DFT results

PdYTeO6 (P-31c, #163); r²SCAN; quadrupole coupling size (O) 7.91 MHz; highest NQR line (O) 2.27 MHz